BaAu<sub>2</sub>Al<sub>2</sub> (C2/c) / r2SCAN meta-GGA / reflectance (450 nm): 47 % / reflectance (550 nm): 52 % / reflectance (633 nm): 54 % / reflectance (650 nm): 55 %
Ca<sub>2</sub>Ag<sub>3</sub>Ga<sub>4</sub>Sn (P-4m2) / r2SCAN meta-GGA / reflectance (450 nm): 59 % / reflectance (550 nm): 53 % / reflectance (633 nm): 53 % / reflectance (650 nm): 53 %
PtZnGa (Cm) / r2SCAN meta-GGA / reflectance (450 nm): 59 % / reflectance (550 nm): 71 % / reflectance (633 nm): 78 % / reflectance (650 nm): 79 %
Na2HfSnTe4 (P2/m) / r2SCAN+rVV10 / reflectance (450 nm): 33 % / reflectance (550 nm): 31 % / reflectance (633 nm): 37 % / reflectance (650 nm): 39 %
Ti<sub>2</sub>SbSe<sub>6</sub> (C2/m) / r2SCAN+rVV10 / reflectance (450 nm): 31 % / reflectance (550 nm): 29 % / reflectance (633 nm): 34 % / reflectance (650 nm): 34 %
Sr<sub>4</sub>CaAl<sub>9</sub> (R-3m) / r2SCAN meta-GGA / reflectance (450 nm): 59 % / reflectance (550 nm): 57 % / reflectance (633 nm): 54 % / reflectance (650 nm): 54 %
ZrCuGeSb (P4/nmm) / r2SCAN meta-GGA / reflectance (450 nm): 44 % / reflectance (550 nm): 50 % / reflectance (633 nm): 48 % / reflectance (650 nm): 48 %
Sc<sub>4</sub>GeCAs (I4mm) / r2SCAN meta-GGA / reflectance (450 nm): 40 % / reflectance (550 nm): 44 % / reflectance (633 nm): 42 % / reflectance (650 nm): 41 %
Y<sub>5</sub>In<sub>2</sub>As (I4/mcm) / r2SCAN meta-GGA / reflectance (450 nm): 44 % / reflectance (550 nm): 46 % / reflectance (633 nm): 53 % / reflectance (650 nm): 54 %
La<sub>3</sub>Zn<sub>2</sub>Ge<sub>4</sub> (C2/m) / r2SCAN meta-GGA / reflectance (450 nm): 52 % / reflectance (550 nm): 50 % / reflectance (633 nm): 51 % / reflectance (650 nm): 52 %
Pd<sub>2</sub>Au<sub>2</sub>Zn (C2/m) / r2SCAN meta-GGA / reflectance (450 nm): 52 % / reflectance (550 nm): 56 % / reflectance (633 nm): 60 % / reflectance (650 nm): 61 %
AgAu5Zn4 (P4/mmm) / r2SCAN meta-GGA / reflectance (450 nm): 63 % / reflectance (550 nm): 74 % / reflectance (633 nm): 83 % / reflectance (650 nm): 85 %
Ca<sub>2</sub>ZnAl<sub>2</sub> (C2/m) / r2SCAN meta-GGA / reflectance (450 nm): 54 % / reflectance (550 nm): 59 % / reflectance (633 nm): 61 % / reflectance (650 nm): 61 %
SnP4 (P21/c) / r2SCAN meta-GGA / reflectance (450 nm): 44 % / reflectance (550 nm): 45 % / reflectance (633 nm): 46 % / reflectance (650 nm): 46 %
BaPt<sub>4</sub>Si<sub>12</sub> (Im-3) / r2SCAN meta-GGA / reflectance (450 nm): 44 % / reflectance (550 nm): 41 % / reflectance (633 nm): 48 % / reflectance (650 nm): 50 %
SrAg<sub>6</sub>Sn<sub>6</sub> (Immm) / r2SCAN meta-GGA / reflectance (450 nm): 67 % / reflectance (550 nm): 69 % / reflectance (633 nm): 68 % / reflectance (650 nm): 68 %